{"compound": "bond scission in adsorbed SiH3 yielding SiH2* + H* on the Si/Ti-terminated (131) plane of the C54 polymorph of TiSi2 (Miller indices for a < b < c)", "method": "RPBE//rev-vdW-DF2", "remark": "not checked against measurements", "reaction energy for separately adsorbed reactants and products [eV]": -0.03}
{"compound": "Ni2Al3", "space_group": "P-3m1", "system": "Si migration by the vacancy mechanism, on Ni's site, paired with a vacancy of Ni", "method": "RPBE on r2SCAN geometries", "remark": "not checked against measurements", "E_b(solute–vacancy), with E_b > 0 for attraction [eV]": 0.21}
{"compound": "interstitial H near the interface of ZrO2/SiO2 on Si(001)", "system": "d = 0.7 Å into a-SiO2 from the first SiO2/ZrO2 interface (interface 2), 1×O in the +1 state, 1×Zr in the -1 state", "method": "r²SCAN", "remark": "one site in one model; one charge is only metastable; the H stays a proton, with its electrons on the stack's own atoms; its depth differs with its charge; the same calculation in HSE06 missed its lab check", "ε(0/-1) − E_VBM, Si [eV]": -1.58}
{"compound": "α-quartz SiO2(10-10) with 7.6 vicinal silanols per nm²", "system": "ordered monolayer of the aminosilane C8H21NSi (O-H* + R-SiMe2(NMe2) → O-SiMe2R* + HNMe2, R = butyl), 2.55 molecules per nm², 2 per cell", "method": "r2SCAN+rVV10 on rev-vdW-DF2 geometries", "remark": "not checked against measurements", "reaction energy per molecule relative to the uncoated surface and gas-phase molecules (negative = favorable) [eV]": -1.00}
{"compound": "a-InGaZnO (In:Ga:Zn = 1:2:1)", "system": "O atom (bonded to 2 In and 1 Ga; 2.54 Å from the defect) at an O vacancy (charge +2; the missing O was bonded to 1 In and 2 Ga; nearest metals In at 2.4 Å, Ga at 2.4 Å, Zn at 2.7 Å, Zn at 2.8 Å and Zn at 3.0 Å)", "method": "HSE06 on r2SCAN geometries", "remark": "such values missed their lab check; a learned potential made the glass", "¹⁷O NMR quadrupolar coupling parameter C_Q [MHz]": 6.15}
{"compound": "cubic yttrium sesquioxide", "space_group": "Ia-3", "system": "N–N defect pair (N_O–N_O), charge +3, spin 1/2, about C1 symmetry, nucleus: O with 4 Y at 2.15 to 2.39 Å, 4.01 Å from the atom with the most spin", "method": "PBEsol on HSE06 geometries", "¹⁷O A_iso [MHz]": -0.42, "uniaxial hyperfine constant b of the oxygen-17 nucleus (A∥ = a + 2b) [MHz]": -1.92, "quadrupolar coupling constant χ of oxygen-17 [MHz]": -1.33, "site spin magnetisation (Voronoi-cell integration) [electrons]": 0.015}
{"compound": "a-InGaZnO (In:Ga:Zn = 2:3:1)", "system": "O atom (bonded to 1 In and 2 Ga; 3.44 Å from the defect) at an O vacancy holding one H (charge +1; as H on metal; the missing O was bonded to 3 In; nearest metals In at 2.0 Å, In at 2.1 Å, In at 2.4 Å, Ga at 3.1 Å and Zn at 3.3 Å)", "method": "LAK on r2SCAN geometries", "remark": "such values missed their lab check; a learned potential made the glass", "¹⁷O NMR quadrupolar coupling parameter C_Q [MHz]": 3.96}
{"compound": "a-InGaZnO (In:Ga:Zn = 1:1:2)", "system": "O atom (bonded to 2 In and 1 Zn; 3.21 Å from the defect) at an O vacancy with one H 3.1 Å away (charge -1; as H on metal; the missing O was bonded to 1 In, 1 Ga and 2 Zn; the metals nearest to the vacant site are In at 1.7 Å, In at 2.1 Å, Zn at 2.2 Å, Ga at 2.7 Å and Zn at 3.2 Å)", "method": "LAK on r2SCAN geometries", "remark": "such values missed their lab check; a learned potential made the glass; metals trap two of the electrons, and in HSE06 such forms are almost never as stable as charge +1; includes a lasting rearrangement of the glass; the sign means little, as η is near 1", "¹⁷O NMR quadrupolar coupling parameter C_Q [MHz]": 1.93}